DFT results

rutile GeO2 (P42/mnm) with Nb at 6.25% of the Ge positions and a dopant density of 2.2 × 10²¹ /cm³, neutral dopants in a periodic supercell, undoped r2SCAN lattice parameters, without SOC by TASK on r2SCAN geometries (remark: not checked against measurements) => minority-channel Nb d-level centroid in the conduction band, E − E_VBM 5.20 eV, bottom of the Nb d level in the conduction band in the minority-spin channel, referenced to the valence band maximum 4.83 eV, highest energy of the minority-spin Nb d-like states in the conduction band above the top of the valence band 5.63 eV, electron occupancy of the spin-down (minority) Nb d level in the conduction band 0.0 %, share on Nb of the minority-spin Nb d level in the conduction band 70 %